DFT results

Q: What does HSE06+SOC give for In0.0625Al0.0625Ga0.875Sb/AlSb, pseudomorphic on GaSb(001)?
A: The conduction band discontinuity ΔEc (positive if higher in AlSb) is 0.434 eV, the valence band discontinuity ΔEv (positive if higher in In0.0625Al0.0625Ga0.875Sb) is 0.439 eV, the calculated band gap of In0.0625Al0.0625Ga0.875Sb is 0.583 eV and the calculated band gap of AlSb is 1.46 eV.